DFT results

Calculations on HfNbO4 (I41md) with r²SCAN yield a separation of the two highest valence bands in the VBM spin channel of 0.08 eV.
With r²SCAN+rVV10, we obtain for NaHfVSe4 (Cm) a principal EFG component Vzz at the Na site of -0.56 ×10²¹ V/m², a Na-site field-gradient asymmetry parameter of 0.39, a magnitude of CQ(Na) of 1.40 MHz, a highest ν_NQR(Na) of 0.717 MHz, a principal EFG component Vzz at the Hf site of -4.87 ×10²¹ V/m² and a Hf-site field-gradient asymmetry parameter of 0.41.
Calculations on HfTiMn (Imma) with r²SCAN yield an enthalpy of formation of -0.07 eV atom⁻¹.
With r²SCAN, we obtain for ZrTaAlC (P-3m1) a principal EFG component Vzz at the Zr site of 5.66 ×10²¹ V/m², a Zr-site field-gradient asymmetry parameter of 0.00, a magnitude of CQ(Zr) of 24.1 MHz, a highest ν_NQR(Zr) of 7.22 MHz, a principal EFG component Vzz at the Ta site of 1.34 ×10²¹ V/m² and a Ta-site field-gradient asymmetry parameter of 0.00.
With r²SCAN, we obtain for Y2PdCu (P2_1/m) an orbital-resolved DOS at EF for Y 4d (eV⁻¹ per Y atom) of 0.76, an orbital-resolved DOS at EF for Pd 4d (eV⁻¹ per Pd atom) of 0.088 and an orbital-resolved DOS at EF for Cu 3d (eV⁻¹ per Cu atom) of 0.054.
Calculations on Mn4GaSnC2 (P-6m2) with r²SCAN yield a density of states at the Fermi level of 0.46 per eV per atom.
With r²SCAN+rVV10, we obtain for Na3PaPu2Te6 (C2/m) an enthalpy of formation of -1.29 eV atom⁻¹.
Calculations on La3Au4Al7 (C2/m) with r²SCAN yield a NN Au–Al separation of 2.57 Å, a NN La–Al separation of 3.18 Å and a NN La–Au separation of 3.19 Å.
Calculations on CuCo2(AsO4)2 (P-1) with r²SCAN+U yield an energy above the hull (EAH) of 0.0 meV/atom and a ρ of 4.87 g cm⁻³.
With r²SCAN shifted to the HSE06 gap, we obtain for K2RuO3 (P6_3/m) a n∞ of 1.75, a high-frequency dielectric constant of 3.08, a real part of the complex refractive index at 589 nm of 1.80, a long-wavelength refractive-index anisotropy of 0.191, a birefringence value (Δn) at λ = 589 nm of 0.206 and an Abbe number Vd of 25.
Calculations on Sc3Rh4Ge (P4/mmm) with r²SCAN yield a stiffness coefficient c11 of 247 GPa, a stiffness coefficient c12 of 108 GPa, a stiffness coefficient c13 of 141 GPa, a stiffness coefficient c33 of 219 GPa, a stiffness coefficient c44 of 64.5 GPa and a stiffness coefficient c66 of 27.5 GPa.
Calculations on TaNb5Rh2 (P-4m2) with r²SCAN yield an imaginary dielectric function ε2 (interband only) at 0.5 eV of 101, an imaginary dielectric function ε2 (interband only) at 0.75 eV of 80, an imaginary dielectric function ε2 (interband only) at 1 eV of 60, an imaginary dielectric function ε2 (interband only) at 1.25 eV of 54, an imaginary dielectric function ε2 (interband only) at 1.5 eV of 54 and an imaginary dielectric function ε2 (interband only) at 2 eV of 36.
With r²SCAN, we obtain for Ca5Ag2Al (I4/mcm) a density of states at the Fermi level of 0.58 per eV per atom.
Calculations on NaScPuBr6 (P-31c) with r²SCAN+rVV10 yield an electron effective mass of 3.90 mₑ.
With r²SCAN, we obtain for MgTiRhPd (F-43m) a reflectivity at 450 nm of 47 %, a reflectivity at 550 nm of 48 %, a reflectivity at 633 nm of 47 % and a reflectivity at 650 nm of 49 %.
With r²SCAN, we obtain for LaSc3 (Imm2) an absorption cross section per particle volume (C_abs/V) for a small sphere immersed in water, 400 to 700 nm of 17 μm²/μm³ and an absorption cross section per particle volume (C_abs/V) for a small sphere immersed in water, 700 to 1350 nm of 4.7 μm²/μm³.
With r²SCAN, we obtain for Ti2CoNi9 (P4/mmm) a magnetization M of 0.36 μB per atom.
With r²SCAN, we obtain for Ni2GaGe (P2_1) an intraband plasma frequency of 3.99 eV, a square root of the mean-square Fermi velocity of 4.20 ×10⁵ m/s, a ρ0 × λ of 14.6 ×10⁻¹⁶ Ω m², a lowest Drude plasma frequency of 3.78 eV, a largest principal plasma frequency of 4.13 eV and a resistivity–mean free path product along the best axis of 13.6 ×10⁻¹⁶ Ω m².
With r²SCAN+U, we obtain for CsCoCl3·2H2O (Pcca) a shear modulus of 9.6 GPa, a Young's modulus E of 24.9 GPa, a Poisson ratio (ν) of 0.30, a ρ of 3.04 g cm⁻³, a modulus of hydrostatic compression of 19.6 GPa and a universal elastic anisotropy (AU) of 1.2.
With r²SCAN, we obtain for MoPt12Ga3 (P4/mmm) a N(EF) including spin-orbit coupling of 0.49 per eV per atom.
With r²SCAN, we obtain for Cu2ZrTeSeS (C2/m) an energy above the hull (EAH) of 64 meV/atom, an E_coh of 4.36 eV atom⁻¹, a ρ of 5.76 g cm⁻³ and a SOC-corrected formation energy of -0.815 eV atom⁻¹.
With r²SCAN+SOC, we obtain for VCrCo (P4/nmm) a MAE density of -1.11 MJ/m³ and an E_MAE of -0.084 meV per magnetic atom.
With r²SCAN, we obtain for Mg2Ag9Ga (P4/mmm) an imaginary dielectric function ε2 (interband only) at 3 eV of 6.9 and an imaginary dielectric function ε2 (interband only) at 5 eV of 3.4.
With r²SCAN+rVV10, we obtain for Tl2CdSe4 (I-4) a hole eff. mass (ab plane) of 0.56 mₑ and an effective mass of holes in the c direction of 0.70 mₑ.